Calculated properties

r2SCAN+U+rVV10 gives In3CrO6 [R-3] (remark: the magnetic order is undecided) a largest atom-resolved magnetic moment of 2.47 Bohr magnetons, a magnetisation μ0M of 0.00 T and a lowest energy among non-FM spin configurations, referenced to FM of -2 meV per magnetic atom. r2SCAN meta-GGA gives Al₂B₂Mn₃ [Cmmm] a largest atom-resolved magnetic moment of 2.98 Bohr magnetons, a magnetisation μ0M of 0.00 T, an absolute spin polarisation at the Fermi level of 0.00 % and a lowest energy among non-FM spin configurations, referenced to FM of -50 meV per magnetic atom. r2SCAN+U gives Cd₂CuO₈P₂ [P1̄] (remark: the magnetic order is undecided) a largest atom-resolved magnetic moment of 0.72 Bohr magnetons, a magnetisation μ0M of 0.00 T and a lowest energy among non-FM spin configurations, referenced to FM of 0.0 meV per magnetic atom. r2SCAN+rVV10 predicts that InSSc₃ [Pnma] (remark: the magnetic order is undecided) has a largest atom-resolved magnetic moment of 0.12 Bohr magnetons, a magnetisation μ0M of 0.08 T, an absolute spin polarisation at the Fermi level of 13 % and a lowest energy among non-FM spin configurations, referenced to FM of 1 meV per magnetic atom. r2SCAN meta-GGA gives Co₂NbSi [Fm3̄m] a largest atom-resolved magnetic moment of 1.41 Bohr magnetons, a magnetisation μ0M of 0.68 T, an absolute spin polarisation at the Fermi level of 80 % and a lowest energy among non-FM spin configurations, referenced to FM of 103 meV per magnetic atom. r2SCAN+rVV10 gives Br₆Na₂Re [P3̄1m] a largest atom-resolved magnetic moment of 1.99 Bohr magnetons, a magnetisation μ0M of 0.00 T and a lowest energy among non-FM spin configurations, referenced to FM of -12 meV per magnetic atom. r2SCAN+rVV10 predicts that H₂I₂U [P3̄m1] has a largest atom-resolved magnetic moment of 1.67 Bohr magnetons and a magnetisation μ0M of 0.00 T. r2SCAN meta-GGA predicts that CuFe₂Pt₄Rh [P4mm] has a largest atom-resolved magnetic moment of 3.31 Bohr magnetons, a magnetisation μ0M of 0.92 T, an absolute spin polarisation at the Fermi level of 32 % and a lowest energy among non-FM spin configurations, referenced to FM of 12 meV per magnetic atom. r2SCAN+U predicts that O₆Sc₃V [Ia3̄] has a largest atom-resolved magnetic moment of 1.57 Bohr magnetons, a magnetisation μ0M of 0.00 T and a lowest energy among non-FM spin configurations, referenced to FM of -1 meV per magnetic atom. r2SCAN meta-GGA gives Al₁₈Co₈GeMn₉ [C2/m] a largest atom-resolved magnetic moment of 3.13 Bohr magnetons, a magnetisation μ0M of 0.59 T, an absolute spin polarisation at the Fermi level of 15 % and a lowest energy among non-FM spin configurations, referenced to FM of 39 meV per magnetic atom. r2SCAN+U predicts that AlGa₇Mo₈O₃₂ [Fmm2] has a largest atom-resolved magnetic moment of 0.54 Bohr magnetons, a magnetisation μ0M of 0.00 T and a lowest energy among non-FM spin configurations, referenced to FM of -8 meV per magnetic atom. r2SCAN+rVV10 gives Mg₄O₅V [C2/m] a largest atom-resolved magnetic moment of 2.14 Bohr magnetons, a magnetisation μ0M of 0.00 T and a lowest energy among non-FM spin configurations, referenced to FM of -191 meV per magnetic atom. r2SCAN meta-GGA gives Fe₁₃Pt₃ [Amm2] a largest atom-resolved magnetic moment of 3.03 Bohr magnetons, a magnetisation μ0M of 2.21 T, an absolute spin polarisation at the Fermi level of 50 % and a lowest energy among non-FM spin configurations, referenced to FM of 87 meV per magnetic atom. r2SCAN meta-GGA gives LuO₄Ru [P2₁/c] a largest atom-resolved magnetic moment of 1.42 Bohr magnetons, a magnetisation μ0M of 0.00 T and a lowest energy among non-FM spin configurations, referenced to FM of -119 meV per magnetic atom. r2SCAN meta-GGA predicts that Ni₁₃Pd₂ [P1̄] has a largest atom-resolved magnetic moment of 0.84 Bohr magnetons, a magnetisation μ0M of 0.69 T, an absolute spin polarisation at the Fermi level of 76 % and a lowest energy among non-FM spin configurations, referenced to FM of 121 meV per magnetic atom. DFT (PBEsol) predicts that Al₃Co₅ [Cmmm] has a largest atom-resolved magnetic moment of 1.63 Bohr magnetons, a magnetisation μ0M of 0.51 T, an absolute spin polarisation at the Fermi level of 47 % and a lowest energy among non-FM spin configurations, referenced to FM of 12 meV per magnetic atom. rev-vdW-DF2 predicts that INdZn [P3̄m1] (remark: 4f moments left out; the magnetic order is undecided) has a largest atom-resolved magnetic moment of 0.10 Bohr magnetons, a magnetisation μ0M of 0.04 T and an absolute spin polarisation at the Fermi level of 34 %. r2SCAN meta-GGA predicts that ZrMnFe [Cmcm] has a largest atom-resolved magnetic moment of 3.10 Bohr magnetons, a magnetisation μ0M of 0.98 T, an absolute spin polarisation at the Fermi level of 32 % and a lowest energy among non-FM spin configurations, referenced to FM of 7 meV per magnetic atom. r2SCAN meta-GGA predicts that Cu₁₆In₇O₃₂Sb [C2] has a largest atom-resolved magnetic moment of 0.58 Bohr magnetons, a magnetisation μ0M of 0.00 T and a lowest energy among non-FM spin configurations, referenced to FM of -5 meV per magnetic atom. r2SCAN meta-GGA gives Ge₃Ta₄V [I4/mcm] a largest atom-resolved magnetic moment of 0.81 Bohr magnetons, a magnetisation μ0M of 0.00 T, an absolute spin polarisation at the Fermi level of 0.00 % and a lowest energy among non-FM spin configurations, referenced to FM of -9 meV per magnetic atom. r2SCAN meta-GGA predicts that Al₃Sb₃Ti₄Zr₆ [P6̄2m] has a largest atom-resolved magnetic moment of 0.38 Bohr magnetons, a magnetisation μ0M of 0.00 T, an absolute spin polarisation at the Fermi level of 0.00 % and a lowest energy among non-FM spin configurations, referenced to FM of -7 meV per magnetic atom. HSE06 hybrid DFT gives wolframite-type MnMoO₄ [P2/c] a largest atom-resolved magnetic moment of 4.15 Bohr magnetons, a magnetisation μ0M of 0.00 T and a lowest energy among non-FM spin configurations, referenced to FM of -13 meV per magnetic atom. r2SCAN meta-GGA predicts that Ba₃CaIr₂O₉ [P3̄m1] (remark: the magnetic order is undecided) has a largest atom-resolved magnetic moment of 0.80 Bohr magnetons, a magnetisation μ0M of 0.00 T, an absolute spin polarisation at the Fermi level of 0.00 % and a lowest energy among non-FM spin configurations, referenced to FM of -1 meV per magnetic atom. r2SCAN meta-GGA predicts that UNi5 [F-43m] has a largest atom-resolved magnetic moment of 0.81 Bohr magnetons, a magnetisation μ0M of 0.02 T, an absolute spin polarisation at the Fermi level of 68 % and a lowest energy among non-FM spin configurations, referenced to FM of 11.1 meV per magnetic atom.